formula; space group; system; functional; average volume per atom [A^3/atom]
ordered Mg0.5Zn0.5O; R-3m; R-3m chemical order, 50% hetero-pairs; PBE; 9.9
ordered Sc0.75In0.25N; Pm-3m; -; MACE-MPA-0 (machine-learned potential); 11.8
ordered HfS1.2Se0.8; P3m1; -; PBE+D3(BJ); 22.6
LiAg2Cd; Fm-3m; -; PET-OMAD-S (machine-learned potential); 16.9